Compound; Symmetry; System; Theory; Average outward displacement of the defect's nearest neighbors [Å]; Largest displacement of a host atom [Å]
Sc2AsPO8; I-4m2; neutral P-on-As antisite, 48-atom cell; PBE; -0.144; 0.156
HfNbCrN3; P3m1; point defect V_Cr^0, 24-site supercell; PBE; 0.088; 0.143
ordered SnSe0.5Te0.5; R-3m; point defect V_Sn^0, 28-site supercell; PBEsol; 0.024; 0.159
Be3CdS2Te2; R3m; neutral Cd vacancy, 32-atom cell; PBE; -0.162; 0.221
ordered Hf0.25Zr0.75N; P-1; point defect V_N^0 (next to 2 Hf and 4 Zr), 32-site supercell; PBEsol; 0.058; 0.072
In3Ga3PAs5; Pmm2; neutral In vacancy (next to 2 As and 2 P), 24-atom cell; r2SCAN; -0.320; 0.511
Ba2HgZnO4; P4/mmm; point defect V_O^0 (6-fold site), biaxially strained by +2% in the (001) plane (ordered-cell indices), supercell of 32 atoms; PBE; 0.096; 0.260
Ti4PdPt3Ge4; P-43m; point defect V_Pt^0, 24-site supercell; r2SCAN; -0.141; 0.214
trinickel tetrasulfide (Ni3S4); Fd-3m; point defect V_S^0, 28-site supercell; PBE; 0.190; 0.480
CsSb2Se4; P-1; neutral Sb vacancy (5-fold site), 28-atom cell; PBEsol; -0.204; 1.003
ZrTi2N3; P-3m1; point defect V_Ti^0, 24-site supercell; r2SCAN; 0.097; 0.110
tetragonal anhydrous beryllium sulfate; -; point defect V_O^0, 30-site supercell; PBE; 0.056; 0.274
Hf2N2O; I4/mmm; point defect V_N^0, 25-site supercell; r2SCAN; 0.061; 0.066
Hf3Si3N8; R3; neutral Si vacancy, 28-atom cell; PBEsol; 0.347; 0.702
Ge3Si3N8; P-6; neutral Si vacancy, 28-atom cell; r2SCAN; 0.120; 0.302
rhombohedral Th2Co17; -; point defect V_Th^0, 38-site supercell; r2SCAN; -0.043; 0.083
ordered Ta0.5Nb0.5P; Cm; point defect V_Nb^0 (site 2 of 3), 36-site supercell; PBEsol; -0.055; 0.093
K4ZnP2; R-3m; point defect V_Zn^0, 28-site supercell; r2SCAN; -1.005; 1.737
Cd3SSeTe; P3m1; point defect V_Te^0 (site 2 of 2), 36-site supercell; r2SCAN; -0.376; 0.698
TaWS2Se2; P3m1; point defect V_Se^0 (next to 3 W), 24-site supercell; PBE+D3(BJ); -0.059; 0.069
NaCl-type lanthanum monoarsenide; -; point defect V_La^0, 32-site supercell; PBE; 0.104; 0.104
Rh2CdSn; Fm-3m; point defect V_Cd^0, 32-site supercell; PBEsol; -0.005; 0.072
Si2CN4; Aea2; point defect N_C^0, 28-site supercell; PBEsol; -0.066; 0.184
HfZrN2; P4/mmm; neutral Hf vacancy, under +1% of biaxial strain in the (001) plane, 32-atom cell; PBEsol; 0.078; 0.082
VMoN2; P-3m1; point defect v_N^0, 36-site supercell; PBE; 0.049; 0.089
MoWS3Se; P3m1; point defect V_Mo^0 (next to 6 S), 36-site supercell; r2SCAN+D3(BJ); 0.082; 0.149
GeSi2N4; Imma; point defect Si_Ge^0, 28-site supercell; PBEsol; -0.064; 0.071
zinc blende Sn0.5Ge0.5; -; point defect Sn_Ge^0, 32-site supercell; PBE; 0.128; 0.128
SnGe2SeTe2; P3m1; neutral Te-on-Ge antisite (next to 6 Te), 24-atom cell; rev-vdW-DF2; 0.122; 0.205
SnSi5C6; P3m1; neutral Si vacancy (site 4 of 5), 48-atom cell; PBEsol; 0.242; 0.367
W3MoS4Se4; Pmm2; point defect V_W^0 (site 1 of 3), 24-site supercell; PBE+D3(BJ); 0.023; 0.082
zinc blende gallium monophosphide; -; point defect Ga_P^0, 32-site supercell; PBEsol; 0.062; 0.062